r²SCAN gives EuBeF$_4$ (I4$_1$/amd) a ΔE$_f$ of -3.82 eV atom⁻¹.

r²SCAN+U predicts that Ni$_7$Cr$_2$O$_{10}$ (C2/m) has a ΔE$_f$ of -1.49 eV atom⁻¹.

r²SCAN+rVV10 gives AgAuSe (Cmcm) a ΔE$_f$ of -0.06 eV atom⁻¹.

r²SCAN0 predicts that SiS2-type BeCl$_2$ has a ΔE$_f$ of -1.67 eV atom⁻¹. Experiment gives it a formation enthalpy of -494 kJ/mol (SiS2 type).

r²SCAN+rVV10 predicts that Tl$_3$PaSe$_4$ (I$\bar{4}$3m) has a ΔE$_f$ of -0.74 eV atom⁻¹.

GGA-PBE predicts that ScNiSn (Pnma) has a ΔE$_f$ of -0.63 eV atom⁻¹.

r²SCAN+rVV10 gives Ag3CrO4Cl (P4/nmm) a ΔE$_f$ of -1.06 eV atom⁻¹.

r²SCAN+rVV10 predicts that Cs2AuCl (P4/mmm) has a ΔE$_f$ of -1.32 eV atom⁻¹.